| compound | space group | case | method | remark | result |
|---|---|---|---|---|---|
| Re3Se2Te4 | P-6m2 | on the lattice of W3Se2Te4 | r2SCAN+SOC | - | density of states N(E) averaged over approximately EF ± 0.2 eV 0.914 states/eV per atom |
| orthorhombic FePdOTe | Pmmn, no. 59 | moments alternating up-down-up-down | optB86b-vdW | - | total magnetic moment per atom 0.00 μB per atom |
| cubic Mo2Ta | Fd-3m, no. 227 | - | HSE06 | - | incompressibility 256 GPa |
| trigonal PtSn2S3Se3 | P3m1, no. 156 | (0001) in-plane biaxial strain of +1.6% | HSE06+D3 | - | average volume per atom 23.5 Å³ per atom |
| TiReSTe3 | P3m1 | - | HSE06 | - | calculated bandgap 0.00 eV |
| trigonal Pb2BaTe3 | P-3m1, no. 164 | (0001) in-plane biaxial strain of -0.5% | PBEsol | - | photon energy at which the absorption coefficient reaches 10 μm⁻¹ 1.789 eV; R(589 nm) 52.39 %; refractive index at 589 nm 5.814; extinction coefficient k at 589 nm 1.553; refractive index at 193 nm 1.320; extinction coefficient k at 193 nm 1.315 |
| hexagonal InAu2Sb2 | P63/mmc, no. 194 | constrained to the Au2InBi2 lattice | PBEsol | doubtful | density of states N(E) averaged over approximately EF ± 0.2 eV 0.386 states/eV per atom |
| monoclinic TaBi2AsO8 | P2/c, no. 13 | - | r2SCAN | - | formation enthalpy -1.86 eV/atom |